Calculated properties

Formula & Symmetry & System & Theory & Remark & Orientationally averaged effective hole mass (harmonic average) [m_0] \\
\hline
InGa$_3$Al$_2$N$_6$ & Cm, monoclinic & - & DFT (LDA) & doubtful & 0.619 \\
In$_4$AlSb$_5$ & Imm2, orthorhombic & with the lattice vectors of Ga$_4$AlSb$_5$ & DFT-PBE & - & 0.099 \\